Simulation summary

crystal, case, theory, remark, transition level above valence band of amorphous InGaZn4O7 (+2/0) [eV]
vacant O site near the boundary between non-crystalline Al2O3 and non-crystalline InGaZn4O7, 0.1 Å into the a-Al2O3 from interface 1, TASK, one site in one model; a nearby site is lower; a lower state of another sort isn't counted; a lower structure may be missing; the same calculation in HSE06 missed its lab check, 2.05